Compound  Space group  System  Functional  Remark  Result
cubic Ba2NbRuO6  No. 225  La_Ba defect, site fraction 1/8  r2SCAN meta-GGA  -  cell spin magnetic moment 2.999 μ_B; highest spin moment of any atom 0.491 μ_B
trigonal Ge2SbInS5  No. 156  2D sheet, N = 2 layers  r2SCAN+SOC  doubtful  ionisation energy 5.00 eV
SnIn2GeO6  R3  -  DFT (PBEsol)  -  a 5.435 angstrom; unit cell dimension c 15.03 angstrom; density 6.699 g/cm3; nearest-neighbor distance averaged over all atoms 2.004 angstrom; In–neighbour distance averaged over the 6 closest atoms 2.213 angstrom
hexagonal TaSiC2 (10-10)  No. 186  t_film = 5.6 Å  DFT (PBE)  -  specific surface energy 1.64 J m⁻²